Bi4S7Sn (No. 8) / r2SCAN+rVV10 / electrons per atom (filled shells, S 3p): 4.7 / band centre from the valence band top (filled shells, S 3p): -3.11 eV
As2LaZn2 (No. 164) / r²SCAN / electrons per atom (filled shells, As 4s): 1.6 / band centre from the Fermi level (filled shells, As 4s): -11.90 eV / electrons per atom (filled shells, As 4p): 4.3 / band centre from the Fermi level (filled shells, As 4p): -3.78 eV
C12H30O24Sm2 (No. 2) / r2SCAN+rVV10 / electrons per atom (filled shells, O 2p): 4.8 / band centre from the valence band top (filled shells, O 2p): -3.08 eV
Ba2I6V (No. 14) / r2SCAN+U+rVV10 / electrons per atom (filled shells, Ba 5p): 6.0 / band centre from the valence band top (filled shells, Ba 5p): -12.97 eV / electrons per atom (filled shells, V 3d): 3.7 / band centre from the valence band top (filled shells, V 3d): -0.73 eV / electrons per atom (filled shells, I 5p): 5.6 / band centre from the valence band top (filled shells, I 5p): -2.05 eV
Al4Pt4Sr3 (No. 63) / r²SCAN / electrons per atom (filled shells, Pt 5d): 9.3 / band centre from the Fermi level (filled shells, Pt 5d): -3.55 eV / electrons per atom (filled shells, Al 3p): 2.3 / band centre from the Fermi level (filled shells, Al 3p): -3.50 eV
CeGdS2Se4 (No. 38) / r2SCAN+rVV10 / electrons per atom (filled shells, Ce 5d): 2.1 / electrons per atom (filled shells, Ce 4f): 1.2 / band centre from the Fermi level (filled shells, Ce 4f): -0.74 eV / electrons per atom (filled shells, Gd 5d): 1.9 / electrons per atom (filled shells, Gd 4f): 7.1 / band centre from the Fermi level (filled shells, Gd 4f): -5.12 eV
Ca4Mn3O12Sb (No. 2) / r2SCAN+U / electrons per atom (filled shells, O 2p): 5.1 / band centre from the Fermi level (filled shells, O 2p): -3.65 eV
F2GeO (No. 52) / r2SCAN+rVV10 / electrons per atom (filled shells, Ge 4s): 0.5 / band centre from the valence band top (filled shells, Ge 4s): -6.78 eV / electrons per atom (filled shells, Ge 4p): 0.8 / band centre from the valence band top (filled shells, Ge 4p): -3.65 eV / electrons per atom (filled shells, O 2p): 5.0 / band centre from the valence band top (filled shells, O 2p): -1.68 eV